Computed values

tetragonal Lu$_{3}$O$_{4}$At [P4/mmm] by DFT (PBEsol) → onset of strong absorption (10 per μm) 3.151 eV, reflectance at 589 nm 21.15 %, refractive index at 589 nm 2.699, extinction coefficient at 589 nm 0.094, refractive index at 193 nm 2.569, extinction coefficient at 193 nm 1.556
monoclinic PbTiGeO$_{5}$ [C2/c] by TASK → onset of strong absorption (10 per μm) 3.631 eV, reflectance at 589 nm 14.50 %, refractive index at 589 nm 2.230, extinction coefficient at 589 nm 0.000, refractive index at 193 nm 2.196, extinction coefficient at 193 nm 0.828
trigonal SbSeBr [P3m1] by r2SCAN meta-GGA → onset of strong absorption (10 per μm) 2.072 eV, reflectance at 589 nm 34.77 %, refractive index at 589 nm 3.806, extinction coefficient at 589 nm 0.491, refractive index at 193 nm 0.894, extinction coefficient at 193 nm 1.821
orthorhombic CrSi$_{2}$ [Fddd], +3.38% shear strain between [010] and [100] by PBE0-1/3 → onset of strong absorption (10 per μm) 2.409 eV, reflectance at 589 nm 45.27 %, refractive index at 589 nm 5.113, extinction coefficient at 589 nm 0.022, refractive index at 193 nm 4.356, extinction coefficient at 193 nm 2.865; vs measured: CrSi2 (P6222): refractive index = 0.314 (at 112.7 nm, polycrystalline film, synchrotron ellipsometry)
monoclinic Pb$_{2}$BiNbO$_{6}$ [C2/m] by DFT (PBEsol) → onset of strong absorption (10 per μm) 2.656 eV, reflectance at 589 nm 28.59 %, refractive index at 589 nm 3.297, extinction coefficient at 589 nm 0.043, refractive index at 193 nm 2.040, extinction coefficient at 193 nm 1.921
rhombohedral Ti$_{2}$PtNiSi$_{2}$ [R3m], +2.4% uniaxial strain along [11-20] by HSE06 hybrid DFT (remark: doubtful: the result may have an error that comes from the set-up or the analysis) → onset of strong absorption (10 per μm) 1.923 eV, reflectance at 589 nm 51.16 %, refractive index at 589 nm 5.789, extinction coefficient at 589 nm 1.147, refractive index at 193 nm 1.948, extinction coefficient at 193 nm 2.184
trigonal HfSn$_{2}$PtS$_{8}$ [P3m1], +3.6% biaxial strain in the (0001) plane by evGW0@PBEsol → onset of strong absorption (10 per μm) 2.406 eV, reflectance at 589 nm 31.48 %, refractive index at 589 nm 3.504, extinction coefficient at 589 nm 0.411, refractive index at 193 nm 2.459, extinction coefficient at 193 nm 1.845
trigonal SbSBr [P3m1] by r2SCAN+D3(BJ) → onset of strong absorption (10 per μm) 1.968 eV, reflectance at 589 nm 33.09 %, refractive index at 589 nm 3.628, extinction coefficient at 589 nm 0.519, refractive index at 193 nm 0.946, extinction coefficient at 193 nm 1.936
Bi2LaInO6 [R3] by r2SCAN+rVV10 → onset of strong absorption (10 per μm) 3.670 eV, reflectance at 589 nm 16.84 %, refractive index at 589 nm 2.392, extinction coefficient at 589 nm 0.000, refractive index at 193 nm 2.111, extinction coefficient at 193 nm 1.335
CaGa2Te4 [P-42m] by HSE06 hybrid DFT → onset of strong absorption (10 per μm) 2.900 eV, reflectance at 589 nm 23.42 %, refractive index at 589 nm 2.864, extinction coefficient at 589 nm 0.172, refractive index at 193 nm 1.809, extinction coefficient at 193 nm 1.795
rhombohedral NaCdF$_{3}$ [R3c], +2% uniaxial strain along [11-20], other dimensions held by r2SCAN meta-GGA → onset of strong absorption (10 per μm) 5.562 eV, reflectance at 589 nm 3.402 %, refractive index at 589 nm 1.452, extinction coefficient at 589 nm 0.000, refractive index at 193 nm 1.610, extinction coefficient at 193 nm 0.268
trigonal Zn$_{5}$HgSe$_{3}$Te$_{3}$ [P3m1], at 1.5 GPa by HSE12 → onset of strong absorption (10 per μm) 3.501 eV, reflectance at 589 nm 22.77 %, refractive index at 589 nm 2.813, extinction coefficient at 589 nm 0.175, refractive index at 193 nm 2.486, extinction coefficient at 193 nm 2.078
Al6TeSe2S3 [P3m1], on the lattice of Ga6TeSe2S3 by r2SCAN+D3(BJ) → onset of strong absorption (10 per μm) 2.959 eV, reflectance at 589 nm 22.88 %, refractive index at 589 nm 2.834, extinction coefficient at 589 nm 0.003, refractive index at 193 nm 2.196, extinction coefficient at 193 nm 2.454
pyrite-type GeN$_{2}$, -1% uniaxial strain along [111] by r2SCAN meta-GGA → onset of strong absorption (10 per μm) 4.057 eV, reflectance at 589 nm 20.17 %, refractive index at 589 nm 2.631, extinction coefficient at 589 nm 0.000, refractive index at 193 nm 3.335, extinction coefficient at 193 nm 1.391
trigonal KNiO$_{6}$I [P312], -1.2% uniaxial strain along [0001] by DFT (PBEsol) → onset of strong absorption (10 per μm) 1.528 eV, reflectance at 589 nm 24.11 %, refractive index at 589 nm 2.552, extinction coefficient at 589 nm 0.913, refractive index at 193 nm 1.256, extinction coefficient at 193 nm 0.164
YbZnSbF [P4/nmm], on the lattice of EuZnSbF by HSE06 hybrid DFT → onset of strong absorption (10 per μm) 2.565 eV, reflectance at 589 nm 34.70 %, refractive index at 589 nm 3.866, extinction coefficient at 589 nm 0.081, refractive index at 193 nm 0.556, extinction coefficient at 193 nm 2.149